Q: What does r2SCAN+rVV10 give for the reaction SiH2Cl2(g) → SiH2Cl* + Cl* (dissociative adsorption) at the two atoms of the upper terrace's last dimer (bare Si and bare Si) on Si(001)-(2×1):H surface with SB steps of the rebonded type, bare only at the reaction site (periodic surface cell, 4.73 nm²)?
A: The ΔZPE‡ (transition state minus adsorbed state) is -0.01 eV, the zero-point vibrational energy (ZPVE) correction to the TS energy, relative to the separated reactants is 0.00 eV, the zero-point vibrational contribution to ΔE_ads in the pre-reaction state is 0.01 eV and the change in the product's energy relative to the separated reactants on including ZPE is 0.02 eV.

Q: What does r2SCAN+rVV10 give for the ligand transfer F* + AlH(CH3)2 → H* + AlF(CH3)2, which hands H to a top Zn atom (originally bonded to 4 F and 1 O) on fluorinated wurtzite ZnO(101̄0) with 11.9 F/nm² (1.34 nm^2 surface supercell) (remark: the surface is metastable, as it has a lower form)?
A: The zero-point energy correction to the activation barrier, relative to the adsorbed state is -0.06 eV, the ZPE correction to ETS (referenced to separated reactants) is 0.05 eV, the change in zero-point energy on adsorption, before reaction is 0.11 eV and the ΔZPE of reaction (separated reactants → separated products) is 0.00 eV.

Task: estimate the r2SCAN+rVV10 result for the reaction N-Hf(NMe2)3* + N2H4 → N-Hf(NMe2)2(NHNH2)* + HNMe2 (co-reactant's ligand exchange; following N-H* + Hf(NMe2)4 → N-Hf(NMe2)3* + HNMe2; the grafted Hf is bonded to one NH and one NH2 of the surface) on β-Si3N4(0001) with 6.0 NH2 and 6.0 NH per nm² (1.50 nm² cell).
Answer: ΔZPE‡ (transition state minus adsorbed state) -0.14 eV, zero-point vibrational energy (ZPVE) correction to the TS energy, relative to the separated reactants -0.11 eV, zero-point vibrational contribution to ΔE_ads in the pre-reaction state 0.04 eV and ΔZPE of reaction (separated reactants → separated products) 0.02 eV

Task: estimate the r2SCAN+rVV10 result for the reaction SnH4(g) + H* → SnH3* + H2(g) (exchange with a surface group; the two bonds swap partners) at a surface Ge atom next to Si on hydrogen-terminated Si(001)-2×1 surface (periodic surface cell, 2.36 nm²).
Answer: ΔZPE‡ (transition state minus adsorbed state) -0.01 eV, zero-point vibrational energy (ZPVE) correction to the TS energy, relative to the separated reactants 0.03 eV, zero-point vibrational contribution to ΔE_ads in the pre-reaction state 0.03 eV and ΔZPE of reaction (separated reactants → separated products) -0.08 eV

Task: estimate the r2SCAN+rVV10 result for the etch step (*O)3SiCl + H2O(g) → (*O)2SiCl(OH) + *OH (H2O breaking the Si-O back bond) on hydroxylated α-cristobalite SiO₂(101) (4.9 OH/nm², single silanols) (supercell cross-section 1.63 nm²).
Answer: ΔZPE‡ (relative to the adsorbed state) -0.09 eV, zero-point vibrational energy (ZPVE) contribution to the transition state energy relative to isolated reactants 0.00 eV, vibrational zero-point correction to ΔE_ads of the unreacted molecule 0.09 eV and zero-point term in the energy of reaction, referenced to the separated reactants 0.10 eV

Task: estimate the r2SCAN+rVV10 result for the reaction MoO2Cl2 → MoO2Cl* + Cl* (dissociative adsorption) on bare Ge(100) with asymmetric dimers in a p(2×2) arrangement (periodic surface cell, 1.28 nm²).
Answer: ΔZPE‡ (transition state minus adsorbed state) -0.02 eV, zero-point vibrational energy (ZPVE) correction to the TS energy, relative to the separated reactants 0.00 eV, zero-point vibrational contribution to ΔE_ads in the pre-reaction state 0.03 eV and change in the product's energy relative to the separated reactants on including ZPE 0.01 eV

Task: estimate the r2SCAN+rVV10 result for the etch step SF6(g) → 5 F (each on 3 Nb) + SF (on 3 Nb) (SF6 breaking its S-F bond) on clean (110) surface of niobium (1.23 nm^2 surface supercell).
Answer: zero-point energy correction to the activation barrier, relative to the adsorbed state -0.06 eV, ZPE correction to ETS (referenced to separated reactants) -0.06 eV, change in zero-point energy on adsorption, before reaction -0.01 eV and zero-point correction to ΔEr, infinitely separated reactants to product -0.21 eV

Task: estimate the r2SCAN+rVV10 result for the reaction HfCl3* → HfCl2* + Cl* (further dissociation; following HfCl4 → HfCl3* + Cl*; the grafted Hf is bonded to one N of the surface) on clean TiN(100) (periodic surface cell, 1.16 nm²) (remark: its electronic state is in doubt).
Answer: ΔZPE‡ -0.01 eV and ΔZPE of reaction -0.01 eV

Q: What does r2SCAN+rVV10 give for the etch step *TiCl3 + HCl(g) → *TiCl3-Cl + H (on 1 O) (HCl splitting its H-Cl bond; once the site has reacted with 3 HCl) on bare anatase TiO₂(101) (1.16 nm^2 surface supercell) (remark: the saddle covers only a later part of the step; the saddle may be that of another motion)?
A: The zero-point energy correction to the activation barrier, relative to the adsorbed state is 0.00 eV and the ZPE correction to ETS (referenced to separated reactants) is 0.04 eV.

Task: estimate the r2SCAN+rVV10 result for the etch step HCl(g) → Cl (on 1 Al and 2 Ni) + H (on 1 Al and 1 Ni) (HCl breaking its H-Cl bond) on clean NiAl(110) (0.92 nm^2 surface supercell).
Answer: zero-point energy correction to the activation barrier, relative to the adsorbed state -0.08 eV, ZPE correction to ETS (referenced to separated reactants) -0.07 eV, change in zero-point energy on adsorption, before reaction 0.01 eV and zero-point correction to ΔEr, infinitely separated reactants to product 0.01 eV

Q: What does r2SCAN+rVV10 give for the reaction H* + H* → H2(g) (recombinative desorption) at two neighbouring top atoms (Ga-H and Ga-H) on H-covered GaN(0001), strained by −1.5% in its plane (3/4 ML H, 1.02 nm² supercell)?
A: The ΔZPE‡ is -0.08 eV and the zero-point energy correction to the reaction energy to the separated products is -0.14 eV.

Task: estimate the r2SCAN+rVV10 result for the etch step *WI2 + *I → WI3(g) (the W is an adatom, and takes I from the terrace) on W(110) with 0.9 I/nm² on the terrace (1.13 nm^2 surface supercell) (remark: other bonds change too).
Answer: zero-point energy correction to the barrier height -0.01 eV

Task: estimate the r2SCAN+rVV10 result for the reaction C (adatom) + Si (top layer) → C (top layer) + Si (adatom) (an adatom's exchange into the top layer) on clean (001) surface of silicon with 2×1 periodicity (periodic surface cell, 2.36 nm²).
Answer: ΔZPE‡ -0.03 eV and ΔZPE of reaction -0.01 eV

Task: estimate the r2SCAN+rVV10 result for the reaction SiH4(g) + H* → SiH3* + H2(g) (exchange with a surface group; the molecule's H atom bonds to the surface group's H atom, and the rest of the molecule stays on the surface) at a surface N adatom on H-terminated AlN(0001)-(2×2) with N adatoms (periodic surface cell, 1.00 nm²).
Answer: ΔZPE‡ (transition state minus adsorbed state) -0.08 eV, zero-point vibrational energy (ZPVE) correction to the TS energy, relative to the separated reactants -0.04 eV and zero-point vibrational contribution to ΔE_ads in the pre-reaction state 0.04 eV

Task: estimate the r2SCAN+rVV10 result for the reaction AlMe3 → AlMe2* + Me* (dissociative adsorption) on pristine Cu(111) surface (periodic surface cell, 0.88 nm²).
Answer: ΔZPE‡ (transition state minus adsorbed state) -0.02 eV, zero-point vibrational energy (ZPVE) correction to the TS energy, relative to the separated reactants 0.00 eV, zero-point vibrational contribution to ΔE_ads in the pre-reaction state 0.02 eV and change in the product's energy relative to the separated reactants on including ZPE 0.00 eV

Q: What does r2SCAN+rVV10 give for the etch step *RuO3 + *O → RuO4(g) (the Ru is an adatom, and takes O from the terrace) on Ru(0001) with 8.9 O per nm² on its terrace (1.01 nm² cell)?
A: The zero-point energy correction to the barrier height is -0.03 eV and the zero-point correction to the reaction energy to the separated products is 0.01 eV.

Task: estimate the r2SCAN+rVV10 result for the etch step *In + *PH2 + HCl(g) → *In-Cl + PH3(g) (HCl turning PH2 into PH3; once the site has reacted with 2 HCl) on clean InP(110) (1.47 nm^2 surface supercell) (remark: the reference surface relaxed to a lower form).
Answer: zero-point energy correction to the activation barrier, relative to the adsorbed state -0.03 eV, ZPE correction to ETS (referenced to separated reactants) 0.00 eV, change in zero-point energy on adsorption, before reaction 0.02 eV and ΔZPE of reaction (separated reactants → separated products) 0.02 eV

Task: estimate the r2SCAN+rVV10 result for the reaction O-H* + O-SiCl3* → (O)2SiCl2* + HCl (later ligand exchange; following O-H* + SiCl4 → O-SiCl3* + HCl; the grafted Si is bonded to one O of the surface) on hydroxyl-covered α-Al₂O₃(0001) surface bearing 15.3 bridging OH groups nm⁻² (periodic surface cell, 1.37 nm²).
Answer: ΔZPE‡ -0.12 eV and zero-point energy correction to the reaction energy to the separated products -0.14 eV

Q: What does r2SCAN+rVV10 give for the etch step HBr(g) → Br (on 2 Mo) + H (on 1 N) (HBr splitting its H-Br bond, starting over Mo and N) on clean β-Mo₂N(001) surface (1.44 nm^2 surface supercell) (remark: r2SCAN+rVV10's magnetism here may be an artefact; the surface is metastable, as it has a lower form)?
A: The zero-point energy correction to the activation barrier, relative to the adsorbed state is -0.03 eV, the ZPE correction to ETS (referenced to separated reactants) is 0.00 eV, the change in zero-point energy on adsorption, before reaction is 0.03 eV and the zero-point correction to ΔEr, infinitely separated reactants to product is 0.15 eV.

Q: What does r2SCAN+rVV10 give for the reaction O-H* + ZnEt2 → O-ZnEt* + C2H6 (first ligand exchange) on hydroxylated monoclinic HfO2(-111), with 2.3 terminal OH and 2.3 bridging OH per nm² (1.31 nm² cell)?
A: The ΔZPE‡ (transition state minus adsorbed state) is -0.11 eV, the zero-point vibrational energy (ZPVE) correction to the TS energy, relative to the separated reactants is -0.11 eV, the zero-point vibrational contribution to ΔE_ads in the pre-reaction state is 0.01 eV and the ΔZPE of reaction (separated reactants → separated products) is 0.00 eV.

Q: What does r2SCAN+rVV10 give for the ligand transfer F* + Al(CH3)3 → CH3* + AlF(CH3)2, which hands CH3 to the added Hf atom (originally bonded to 6 F) on (100) surface of HfF₄ with one extra HfF₄ unit (1.52 nm^2 surface supercell)?
A: The zero-point energy correction to the activation barrier, relative to the adsorbed state is -0.04 eV, the ZPE correction to ETS (referenced to separated reactants) is 0.01 eV, the change in zero-point energy on adsorption, before reaction is 0.06 eV and the ΔZPE of reaction (separated reactants → separated products) is -0.01 eV.